Crystal  Space group  experimental value  Method  Energy of formation [eV/atom]
tetragonal barium cobalt orthosilicate  I$\bar{4}$, No. 82  -  r2SCAN+U  -2.67
RbSCN  Pmc21  RbSCN (Pbcm): formation enthalpy -54 kcal/mol (298 K)  GGA-PBEsol  -0.40
scheelite-type yttrium chromate(V)  -  -  r2SCAN+U  -2.78
Mn6FeAlSi2  I4/m  -  r²SCAN  -0.24